Calculated properties

compound & space group & case & theory & result \\
\hline
intermetallic SrPt₃Cu₂ (101̄0) & P6/mmm & - & r²SCAN & work function 3.0 eV \\
intermetallic Th₂NiRu (100) & P2₁/m & no spin & r²SCAN & E_surf 1.0 J m-2 \\
lithium metaplumbate & C2/c & - & r²SCAN & formation energy -1.6 eV/atom \\
dibarium silicide (011) & Pnma & - & r²SCAN & E_surf 0.5 J m-2 \\
palladium zinc silicide Pd₁₆ZnSi₁₅ & Cm & - & r²SCAN & net magnetization 0.0 Bohr magnetons per atom \\
lithium tantalum oxide Li₃Ta₁₂O₃₁ & Pm & - & r²SCAN & formation energy -3.0 eV/atom \\
calcium cyanamide & R3̄m & - & r2SCAN+rVV10 & incompressibility 78 GPa \\
MgCdSeS & P3m1 & - & HSE & formation energy -1.1 eV/atom \\
sodium copper zirconium selenide NaCuZrSe₃ & Pnma & - & Slack's formula on r2SCAN's elastic constants & κ_L (Slack, 300 K) 0.7 W m⁻¹ K⁻¹ \\
hafnium copper nitride Hf₃CuN & Cmcm & - & r²SCAN & net magnetization 0.0 Bohr magnetons per atom \\
Ti₆CN & C2 & - & r²SCAN & G 39 GPa; elastic modulus (E) 106 GPa \\
Mn₂P₅O₁₆ & P2/c & - & r²SCAN & calculated lowest direct bandgap 0.29 eV \\